Computed values

Within r2SCAN+D3(BJ)-ATM+SOC, ZnKSH [R-3m] is found to have a direction-averaged hole mass m_h (harmonic mean) of 0.785 m_e.

Mg3HgO4 [P-4m2] was studied in PBEsol (remark: doubtful), where its direction-averaged hole mass m_h (harmonic mean) equals 1.083 m_e.

Within mBEEF, BaBe2P2 [I4/mmm] is found to have a direction-averaged hole mass m_h (harmonic mean) of 0.273 m_e.

ScLu2Li3S6 [P-31m] was studied in TASK, where its direction-averaged hole mass m_h (harmonic mean) equals 0.545 m_e.

AgNa2AsTe4 [I-4] was studied in PBEsol (remark: doubtful: the gap is so narrow that the bands may be inverted), where its direction-averaged hole mass m_h (harmonic mean) equals 0.566 m_e.

Sr2CdTeO6 [Fm-3m] was studied in PBEsol (remark: doubtful), where its direction-averaged hole mass m_h (harmonic mean) equals 1.210 m_e.

CdMg3As8 [C222] was studied in optB88-vdW, where its direction-averaged hole mass m_h (harmonic mean) equals 0.279 m_e.

Within TASK, SnZrSr2O6 [C2/m] (remark: doubtful) is found to have a direction-averaged hole mass m_h (harmonic mean) of 1.830 m_e.

Within rVV10, HfSnSSe3 [P3m1] (remark: doubtful: the gap is so narrow that the bands may be inverted) is found to have a direction-averaged hole mass m_h (harmonic mean) of 0.282 m_e.

YBaSe2F [P4/mmm] was studied in rev-vdW-DF2, where its direction-averaged hole mass m_h (harmonic mean) equals 0.406 m_e.

Within PBEsol, CaSrCl4 [P4/nmm] ((2+2) SL) (remark: doubtful) is found to have a direction-averaged hole mass m_h (harmonic mean) of 0.997 m_e.

Within r2SCAN+D4, BiBa2K2Sb [P-4m2] ((1+1) SL) (remark: doubtful) is found to have a direction-averaged hole mass m_h (harmonic mean) of 1.198 m_e.

Within vdW-DF2, BiSc3Se4Te2 [Cm] is found to have a direction-averaged hole mass m_h (harmonic mean) of 0.655 m_e.

CdMgSeTe [R3m] was studied in PBEsol, where its direction-averaged hole mass m_h (harmonic mean) equals 0.248 m_e, its shear modulus (VRH average) equals 13.92 GPa, its Young's modulus (Voigt–Reuss–Hill average) equals 37.65 GPa, its elastic stiffness constant C11 equals 67.19 GPa and its elastic stiffness constant C12 equals 34.03 GPa.

Within MS-PBEl, SnBa3Te4 [Pm-3m] is found to have a direction-averaged hole mass m_h (harmonic mean) of 0.123 m_e.

Pb2TlRbCl6 [R3] was studied in r2SCAN, where its direction-averaged hole mass m_h (harmonic mean) equals 0.481 m_e.

ZnCdMg2O4 [R3m] was studied in MGGAC, where its direction-averaged hole mass m_h (harmonic mean) equals 1.184 m_e.

Within HISS, strontium zincate [P3_121] is found to have a direction-averaged hole mass m_h (harmonic mean) of 2.280 m_e, a shear modulus (VRH average) of 36.56 GPa, a Young's modulus (Voigt–Reuss–Hill average) of 98.54 GPa, an elastic stiffness constant C11 of 164.1 GPa, an elastic stiffness constant C12 of 97.84 GPa and an elastic stiffness constant C13 of 76.40 GPa.

NaAgTe [F-43m] was studied in AK13, where its direction-averaged hole mass m_h (harmonic mean) equals 0.438 m_e.

Within r2SCAN, Cs2RbOCl [P4/mbm] (remark: doubtful) is found to have a direction-averaged hole mass m_h (harmonic mean) of 1.251 m_e.

Within LDA, InYRbCsO4 [P2/m] is found to have a direction-averaged hole mass m_h (harmonic mean) of 1.119 m_e.

SnCsH [Ama2] was studied in PBEsol, where its direction-averaged hole mass m_h (harmonic mean) equals 1.523 m_e, its shear modulus (VRH average) equals 6.21 GPa, its Young's modulus (Voigt–Reuss–Hill average) equals 16.06 GPa, its Poisson's ratio ν_H in the Hill approximation equals 0.293 and its polycrystalline longitudinal sound velocity equals 2.221 km/s.

Within WC, MgLiP [R-3m] is found to have a direction-averaged hole mass m_h (harmonic mean) of 0.417 m_e.

Within rVV10, InGeCrF6 [P3] (remark: doubtful) is found to have a direction-averaged hole mass m_h (harmonic mean) of 4.406 m_e.